Simulation summary

rVV10 predicts that ordered In0.75Ga0.25Te0.5Se0.5 [R3m] has a bulk elastic modulus of 26 GPa.

r²SCAN gives Ga2B2As3Sb [R3m] (on the lattice of Ga2B2P3Sb) a lowest optical phonon frequency at Γ (imaginary shown as negative) of 48.34 cm-1.

r²SCAN gives ordered In0.75Ga0.25As0.25Sb0.75 [Pm] (fixed In3GaPSb3 cell) (remark: without LO-TO splitting) a highest-frequency Γ mode without LO–TO splitting of 216 cm-1.

MACE-MPA-0 (machine-learned potential) gives TiNbGe [Ima2] a lowest optical phonon frequency at Γ (imaginary shown as negative) of 96.61 cm-1.